DFT results

crystal	symmetry	system	theory	remark	result	experiment
Ni₃AlO₆	P3̄m1, no. 164	-	Meep, on r2SCAN	-	extinction ratio of the wire grid at 248 nm 19.3 dB; wire-grid transmittance T at λ = 248 nm 45 %	-
In₂Pb₃Bi₂	Pnnm, no. 58	-	Meep, on r2SCAN+rVV10	-	contrast of the reticle's dense line/space pattern 94.1 %; reticle-induced offset in best focus between two pitches 18.6 nm	-
Hf₃TaRu₄	P4/mmm, no. 123	(214) slab	DFT-r2SCAN	-	workfunction 3.63 eV	-
CdGa₃As₃Se	Pmm2, no. 25	temperature: 300, grain: 20	Boltzmann equation in PET-MAD, on a structure that the potential relaxed and DFT didn't	-	average κL at 300 K (MLIP, BTE) 6.76 W/(m K); BTE-calculated κ_latt in the direction of easiest heat flow at 300 K (ML interatomic potential) 8.48 W/(m K); smallest eigenvalue of κ_lat (ML potential, phonon BTE, T = 300 K) 4.14 W/(m K); κL,max/κL,min at 300 K (MLIP, BTE) 2.05; mean phonon thermal conductivity κph at 300 K for isotopically pure material (Boltzmann transport, machine-learned force field) 6.85 W/(m K); average phonon linewidth-to-frequency ratio at 300 K from the Boltzmann transport equation with a machine-learned interatomic potential 1.22 %	-
Ti3Co4Zn	R-3m	(10-10) surface	DFT-r2SCAN	-	workfunction 3.89 eV	-
Zr3Te	I-4	-	DFT-r2SCAN	-	Fermi velocity (RMS average) 1.54 10⁵ m/s	-
orthorhombic CaHfO₃	Pnma, no. 62	carriers: holes	HSE06 with spin-orbit coupling where it matters, averaged at 300 K, over all directions	-	HSE06 mean hole effective mass mh* 1.47 m0	-
ZnAl₂O₄ spinel	Fd3̄m, no. 227	-	Meep, on r2SCAN with the gap of HSE06	-	efficiency η of a metalens zone (λ = 532 nm) 14.6 %	-
As3Se2	R-3m	-	DFT-r2SCAN	-	electrical resistivity of a square nanowire 8 nm wide at 300 K (r2SCAN, with any SOC correction) 80.9 uOhm cm; electron Drude lifetime τD at T = 300 K from r2SCAN, with spin–orbit correction if any 7.5 fs; phonon-limited resistivity at 77 K from the Ziman formula (r2SCAN, including any spin-orbit correction) 13.75 uOhm cm; plasma frequency (r2SCAN, with any SOC correction) 3.09 eV; temperature coefficient of the phonon-limited resistivity at 300 K (r2SCAN, with any spin-orbit correction) 0.347 % per K; resistivity anisotropy ρ_max/ρ_min 1.96	-
Sn2P2Se6	Pc	(010) surface	r2SCAN+rVV10	-	γ_surf 0.25 J/m2	-
Nb₂Rh₅	Cmmm, no. 65	-	DFT-r2SCAN	-	bulk elastic modulus 264 GPa	-
TiVMoSe4	Cm	-	DFT-r2SCAN	-	modulus of elasticity in shear 56 GPa; E 136 GPa	-
Hf2Zn3	I4/mmm	-	r2SCAN, for the best-conducting or the mean polarisation	above a zero of ε1 at 2.28 eV that is too damped to count	energy of the lowest-lying plasmon mode for the most conducting or the mean polarization 16.27 eV	-
Nb₅Rh	C2/m, no. 12	-	DFT-r2SCAN	-	net spin moment 0.00 μ_B/atom	-
Ca₃SbBO₃	P6₃/mmc, no. 194	-	DFT-r2SCAN	-	r2SCAN Boltzmann-transport lattice thermal conductivity κl along the best-conducting direction at 300 K 3.02 W/(m K)	-
Ba₂MgS₃	Pnma, no. 62	-	r2SCAN+rVV10	-	formation energy from the elements -2.20 eV atom⁻¹	-
YCu₄Hg	F4̄3m, no. 216	-	DFT-r2SCAN	-	net spin moment 0.00 μ_B/atom	-
SrInBi	P4/nmm, no. 129	-	DFT-r2SCAN	-	mean interband contribution to Im ε between 800 and 2500 nm 24.1; mean absorption cross section per unit volume of a small sphere in water at wavelengths from 700 to 1350 nm 5.33 μm² per μm³; mean absorption cross section per unit volume of a small sphere in water at wavelengths from 400 to 700 nm 12.5 μm² per μm³	-
Ba₂Y₂Zn₈O₁₃	P1, no. 1	-	DFT-r2SCAN	-	r2SCAN Boltzmann-transport lattice thermal conductivity κl along the best-conducting direction at 300 K 1.86 W/(m K)	-
Mn3TeO6	R-3	-	Boltzmann equation in r2SCAN	without scattering by spins	highest-to-lowest directional ratio of lattice thermal conductivity κl at 300 K obtained by solving the BTE with r2SCAN force constants 1.20; lattice thermal conductivity along the least conductive direction at 300 K (BTE, r2SCAN) 2.97 W/(m K); Tr(κL)/3 at 300 K from DFT (r2SCAN) and the Boltzmann transport equation 3.36 W/(m K); mean phonon thermal conductivity κph at 300 K and 20 nm grain size calculated with the r2SCAN functional 1.86 W/(m K)	-
Zn₂V₃O₈	P6₃mc, no. 186	-	r2SCAN+U with independent particles and r2SCAN+U's gap	-	polarization anisotropy of the absorption onset 0.05 eV; ion-clamped dielectric constant within the independent-particle approximation (IPA) 7.36; α at λ = 589 nm 3.28 per μm; theoretical maximum solar cell efficiency for a film 50 nm thick 13.3 %	-
Zr₁₂Tl₃Sn	Pmmm, no. 47	(114) slab	DFT-r2SCAN	-	workfunction 3.64 eV	-
AgAlSnS4	Imma	-	r2SCANh	-	net spin moment 0.00 μ_B/atom	-
pyrochlore Bi₂Sn₂O₇	-	-	HSE06 with independent particles, at long wavelengths	-	zero-frequency IPA birefringence from the HSE06 band structure 0.000; HSE06 independent-particle refractive index in the long-wavelength limit 2.19	-
ZnAlAsS	Pmn2₁, no. 31	-	r2SCANh	-	calculated energy gap 2.29 eV	-
Be₂SnGeAs₄	I4̄, no. 82	-	DFT-r2SCAN	-	formation energy from the elements -0.24 eV atom⁻¹	-
Nb₂FeB₂	P4/mbm, no. 127	-	DFT-r2SCAN	-	site magnetic moment (max.) 2.34 μB; magnetic polarization J 0.00 T; Fermi-level spin polarization magnitude 0.00 %; energy gain of the FM state over the most stable alternative spin configuration -50 meV per magnetic atom	-
GeSb₃Te₆	R3, no. 146	-	rev-vdW-DF2	-	calculated energy gap 0.00 eV	-
BaNb2O6	Pbam	-	DFT-r2SCAN	-	mass density 5.57 g/cm^3; decomposition energy ΔEd (compound minus competing phases) -51 meV/atom; atomization energy per atom 6.67 eV atom⁻¹	BaNb2O6 (orthorhombic): density 5.44 g/cm³ (298 K)
Zr2SeS5	Pm	-	at 0 K, r2SCAN+rVV10	-	largest clamped electro-optic coefficient 6.79 pm/V; largest product of refractive index cubed and clamped Pockels coefficient 159.6 pm/V; n³r^S/ε in the optimum orientation (ε ∥ applied field) 15.76 pm/V	-
AlB2-type YbSi₂	-	-	DFT-r2SCAN	-	mass density 6.95 g/cm^3; decomposition energy ΔEd (compound minus competing phases) 28 meV/atom; atomization energy per atom 4.32 eV atom⁻¹	density 7.54 g/cm³ (hexagonal)
BaSb2B2O7	R32	-	DFT-r2SCAN	-	electronic dielectric constant 3.96; frequency of the lowest Γ-point optical mode 68 cm⁻¹; maximum zone-center phonon frequency with LO-TO splitting 1048 cm⁻¹	-